Simulation summary

r2SCAN meta-GGA gives Au3AlSn [No. 12] a number of electrons in occupied 5d states per Au atom of 9.6, a centre of gravity of the occupied Au 5d states with respect to the Fermi energy of -4.97 eV, a number of electrons in occupied 3p states per Al atom of 2.3, a centre of gravity of the occupied Al 3p states with respect to the Fermi energy of -3.95 eV, a number of electrons in occupied 5s states per Sn atom of 1.7 and a centre of gravity of the occupied Sn 5s states with respect to the Fermi energy of -7.11 eV.

r2SCAN meta-GGA gives Ba5InGa5 [P-6m2] a number of electrons in occupied 5p states per Ba atom of 6.0, a centre of gravity of the occupied Ba 5p states with respect to the Fermi energy of -14.34 eV, a number of electrons in occupied 5s states per In atom of 1.6, a centre of gravity of the occupied In 5s states with respect to the Fermi energy of -4.68 eV, a number of electrons in occupied 5p states per In atom of 3.6 and a centre of gravity of the occupied In 5p states with respect to the Fermi energy of -0.59 eV.

r2SCAN+rVV10 predicts that In2NpCl4F2 [No. 12] has a conduction-band effective mass along b of 13 m0 and an electron effective mass me* at 11° from a of 25 m0.

r2SCAN meta-GGA gives Y3Ni6Ge2 [No. 229] a plasma frequency ωp of 1.34 eV, a Fermi velocity vF (rms) of 2.10 ×10⁵ m/s and a ρ0 × λ of 63.8 ×10⁻¹⁶ Ω m².